Computed values

Within PBEsol+U, on the structure from r²SCAN+U, orthorhombic V$_{3}$CrSr$_{4}$O$_{12}$ in Cmmm is found to have an ε$_{∞}$ of 10.03.
rhombohedral InBiO$_{3}$ in R3c was studied in r²SCANh, where its ε$_{∞}$ equals 4.98, its min ω$_{opt}$(Γ) equals 81 cm-1 and its frequency of the highest optical mode at the Γ point (LO–TO splitting included) equals 639 cm-1.
tetragonal VTiO$_{4}$ in I4$_{1}$md was studied in HSE06, on the structure from r²SCAN+U, where its ε$_{∞}$ equals 6.84.
cubic Ta$_{2}$Sc$_{2}$Ca$_{3}$BaO$_{12}$ in Pn$\bar{3}$ was studied in r2SCAN, where its ε$_{∞}$ equals 4.38, its min ω$_{opt}$(Γ) equals -76 cm-1 and its frequency of the highest optical mode at the Γ point (LO–TO splitting included) equals 814 cm-1.
monoclinic Zn$_{2}$Mg$_{5}$LiRbTe$_{8}$ in Cm was studied in HSEsol, where its ε$_{∞}$ equals 4.16, its min ω$_{opt}$(Γ) equals 36 cm-1 and its frequency of the highest optical mode at the Γ point (LO–TO splitting included) equals 370 cm-1.
Within r²SCANh, CsRb2Hf3Ge3TaO16 in Cm is found to have an ε$_{∞}$ of 2.48, a min ω$_{opt}$(Γ) of 3 cm-1 and a frequency of the highest optical mode at the Γ point (LO–TO splitting included) of 893 cm-1.
Within r2SCAN, rhombohedral Sn$_{2}$LiNaBr$_{3}$Cl$_{3}$ in R3 is found to have an ε$_{∞}$ of 3.79.
Within HSE06, on the structure from r²SCAN, orthorhombic Ti$_{2}$MnO$_{6}$ in Pnnm is found to have an ε$_{∞}$ of 6.71.
HBO2 in P21/c was studied in r2SCAN, where its ε$_{∞}$ equals 2.35, its min ω$_{opt}$(Γ) equals 77 cm-1 and its frequency of the highest optical mode at the Γ point (LO–TO splitting included) equals 3382 cm-1.
tetragonal AlBa$_{3}$O$_{4}$F in I4/mcm was studied in r2SCAN, where its ε$_{∞}$ equals 3.50, its min ω$_{opt}$(Γ) equals 35 cm-1 and its frequency of the highest optical mode at the Γ point (LO–TO splitting included) equals 771 cm-1.
orthorhombic TiMgLi$_{2}$O$_{4}$ in Pmn2$_{1}$ was studied in r2SCAN, where its ε$_{∞}$ equals 3.10, its min ω$_{opt}$(Γ) equals 137 cm-1, its frequency of the highest optical mode at the Γ point (LO–TO splitting included) equals 858 cm-1 and its average frequency ω$_{avg}$ of the polar lattice vibrations equals 442 cm-1.
orthorhombic ReCs$_{3}$O$_{5}$ in P2$_{1}$2$_{1}$2$_{1}$ was studied in r²SCAN0, where its ε$_{∞}$ equals 2.59, its min ω$_{opt}$(Γ) equals 11 cm-1 and its frequency of the highest optical mode at the Γ point (LO–TO splitting included) equals 921 cm-1.
Within r2SCAN, Hg3MoO4 in C2/c is found to have an ε$_{∞}$ of 7.78.
hexagonal Ta$_{6}$Sr$_{3}$Si$_{4}$O$_{26}$ in P$\bar{6}$2m was studied in r²SCANh, where its ε$_{∞}$ equals 3.61, its min ω$_{opt}$(Γ) equals 45 cm-1 and its frequency of the highest optical mode at the Γ point (LO–TO splitting included) equals 1216 cm-1.
orthorhombic Te$_{2}$SO$_{7}$ in Pmn2$_{1}$ was studied in r2SCAN, where its ε$_{∞}$ equals 3.80.
Within r2SCAN, LiAl4O5(OH)3 in R3m is found to have an ε$_{∞}$ of 2.87, a min ω$_{opt}$(Γ) of 48 cm-1, a frequency of the highest optical mode at the Γ point (LO–TO splitting included) of 2360 cm-1 and an average frequency ω$_{avg}$ of the polar lattice vibrations of 297 cm-1.